TiMoAl6 (space group P4/mmm)
functional: r²SCAN
net magnetization: 0.00 μB per atom

Hf$_{4}$In$_{2}$CN (space group P$\bar{3}$m1, #164)
functional: r²SCAN
net magnetization: 0.00 μB per atom

B2Rh5Sc2Zn (space group #127)
functional: r²SCAN
area fraction of {001} facets in the Wulff shape: 0.6 %

Cu$_{3}$AsSe$_{2}$S$_{2}$ (space group C2, #5), neutral Cu monovacancy, Cu-rich conditions
functional: r²SCAN
E$_{form}$: 0.49 eV

chalcopyrite magnesium silicon arsenide
functional: HSE06+D3
ΔE$_{f}$: -0.37 eV atom⁻¹

spiroffite-type Co$_{2}$Te$_{3}$O$_{8}$
functional: r²SCAN
net magnetization: 0.00 μB per atom

Hf$_{2}$(CN$_{2}$)N$_{2}$ (space group P$\bar{3}$m1, #164)
functional: r2SCAN+rVV10
compression modulus: 183 GPa

AgCuMg$_{28}$Al$_{2}$O$_{32}$ (space group Cmmm, #65)
functional: r2SCANh
ΔE$_{f}$: -2.84 eV atom⁻¹

Hf$_{3}$Pd$_{2}$PtGa$_{3}$ (space group P$\bar{6}$, #174)
functional: r²SCAN
Wulff shape elongation: 1
flatness of the Wulff polyhedron: 1.07
average surface energy of the equilibrium crystal shape: 1.80 J/m^2
formation energy of a 5 nm nanoparticle: -0.617 eV atom⁻¹
Wadell sphericity of the Wulff polyhedron: 0.96

Sr2MgSb2 (space group Cmc21)
functional: r2SCAN+rVV10
Wulff shape elongation: 1.07
average surface energy of the equilibrium crystal shape: 0.74 J/m^2

RhHf7O16 (space group P1)
functional: r²SCAN
crystallographic density D$_{x}$: 9.97 g/cc
energy above the convex hull of competing phases: 82 meV atom⁻¹
cohesive energy (E$_{coh}$): 7.34 eV atom⁻¹

LiPt$_{2}$ (space group Fd$\bar{3}$m, #227), (311) face
functional: r²SCAN
electron work function: 4.89 eV

Sc$_{2}$BiTe (space group R$\bar{3}$m, #166)
functional: r²SCAN
calculated bandgap: 0.00 eV

KPt$_{4}$Ga$_{4}$ (space group I422, #97), (100) face
functional: r²SCAN
surface energy σ: 0.54 J/m^2

ZrBi$_{2}$ (space group Pnnm, #58), (100) face
functional: r²SCAN
surface energy σ: 0.71 J/m^2

Rh$_{4}$Ge$_{5}$ (space group P$\bar{4}$c2, #116)
functional: r2SCAN+rVV10
net magnetization: 0.00 μB per atom

Ge$_{5}$SeS$_{4}$ (space group P2$_{1}$/c, #14)
functional: r2SCAN+rVV10
compression modulus: 30 GPa

La$_{3}$MnGaS$_{7}$ (space group P6$_{3}$, #173)
functional: r²SCAN
crystallographic density D$_{x}$: 4.59 g/cc
energy above the convex hull of competing phases: -24 meV atom⁻¹
cohesive energy (E$_{coh}$): 5.18 eV atom⁻¹

Ag$_{18}$NiN$_{6}$Se$_{5}$O$_{18}$ (space group P3, #143)
functional: HSE
calculated bandgap: 1.01 eV

InSi$_{2}$Sb (space group I$\bar{4}$2d, #122)
functional: r2SCAN+rVV10
remark: with most of the surface rearranged
Wulff shape elongation: 1
flatness of the Wulff polyhedron: 1.1
surface area fraction of the dominant form on the equilibrium crystal shape: 36 %
average surface energy of the equilibrium crystal shape: 0.809 J/m^2
formation energy of a 5 nm nanoparticle: 0.386 eV atom⁻¹
Wadell sphericity of the Wulff polyhedron: 0.97

FeNiP (space group Pnma)
functional: r²SCAN
largest local moment: 2.41 Bohr magnetons
magnetization: 0.00 T
magnitude of the spin polarization at the Fermi level: 0.00 %
energy of the lowest non-ferromagnetic order relative to the ferromagnetic state: -130 meV per magnetic atom

hexagonal nickel nitride
functional: revTPSS
net magnetization: 0.00 μB per atom

Co$_{8}$(PO$_{4}$)$_{4}$BrF$_{3}$ (space group P1, #1)
functional: r2SCAN+U
compression modulus: 126 GPa

orthorhombic distrontium silicide, (001) face
functional: the study of adsorption in HSE06 (starting from r2SCAN+rVV10's structures)
remark: at this coverage
carbon adsorption energy calculated with the HSE06 hybrid functional: 3.11 eV